Calculated properties

Calculations on a free-standing (110) film of 8 cation layers cut from monoclinic (P21/c) ZrO2 (with 1 HF taken up on each face per 39 Å² cell) with one-shot HSE06 on r2SCAN+rVV10 orbitals and geometries (remark: not checked against measurements; sensitive to the arrangement of H; the k-mesh can miss a band edge) yield an ionization energy averaged over both surfaces of 8.39 eV, a depth of the conduction band minimum below the vacuum level, averaged over both faces of 2.92 eV and a calculated band-gap energy (counting any surface states) of 5.47 eV.

Calculations on a slab model of the monoclinic HfO2 (111) surface (P21/c, free-standing, 3 cation layers) (4 H2O(ads) per side per cell, cell area 49 Å²) with one-shot HSE06 on r2SCAN+rVV10 orbitals and geometries (remark: this method missed its lab check; sensitive to the arrangement of H; the k-mesh can miss a band edge) yield a bulk-referenced ionization potential (average of the two surfaces) of 7.02 eV.

Calculations on a freestanding (101)-oriented tetragonal Hf0.5Zr0.5O2 (P42/nmc) thin film with a thickness of 5 cation layers (cations ordered in alternating Hf and Zr planes, 6 H2O added to each face of the 45 Å² surface cell, Miller indices for a 3.6 × 3.6 × 5.2 Å cell) with one-shot HSE06 on r2SCAN+rVV10 orbitals and geometries (remark: not checked against measurements; some molecules are loosely bound and turn easily; sensitive to the arrangement of H; the k-mesh can miss a band edge) yield a depth of the valence band maximum below the higher of the two surface vacuum levels of 6.55 eV, a lower of the two faces' vacuum levels minus the valence band edge energy of 6.48 eV, an electron affinity of the surface with the higher vacuum level of 0.87 eV, an electron affinity of the surface with the lower vacuum level of 0.81 eV and a calculated band-gap energy (counting any surface states) of 5.67 eV.